DFT results

When an interstitial Mo atom in amorphous hydrogenated silicon carbonitride, a-SiCN:H, containing 39 at.% H (charge +1, mean over cells' lowest sites) is calculated with r2SCAN meta-GGA (remark: this method missed its lab check; the glass is a bond-switching model), the shortest interatomic distance from Mo is 1.73 Å.
We ran r2SCAN meta-GGA on an extra Mo atom in OSG (SiCOH) in which one quarter of the bridges are CH2 (charge +2, mean over cells' lowest sites) (remark: this method missed its lab check; the glass is a bond-switching model) and found that its shortest interatomic distance from Mo is 2.15 Å.